Simulation summary

We ran r2SCAN+rVV10 with HSE06 band edges on a tetragonal Cu₂HgSiTe₄ (110)/trigonal SiO₂ (011̄1) stack and found that its barrier height for holes going from Cu₂HgSiTe₄ to SiO₂ is 4.31 eV and its barrier height for electrons going from SiO₂ to Cu₂HgSiTe₄ is -2.93 eV.

When a 6H SiC (0001)B/tetragonal SrAu₂O₄ (100) stack is calculated with r2SCAN+rVV10 with HSE06 band edges, the barrier height for holes going from SiC to SrAu₂O₄ is 1.02 eV and the barrier height for electrons going from SrAu₂O₄ to SiC is 0.81 eV.

When R-3 Ba2BiSbO6(01-12) on P4/nmm BaZrN2(001) is calculated with r2SCAN+rVV10 with HSE06 band edges, the barrier height for holes going from Ba₂BiSbO₆ to BaZrN₂ is 0.03 eV and the barrier height for electrons going from BaZrN₂ to Ba₂BiSbO₆ is 0.64 eV.

We ran r2SCAN+rVV10 with HSE06 band edges on a cubic PbTe (100)/orthorhombic CdP₂ (010) stack (remark: this method missed its lab check) and found that its barrier height for holes going from PbTe to CdP₂ is 0.07 eV and its barrier height for electrons going from CdP₂ to PbTe is -1.82 eV.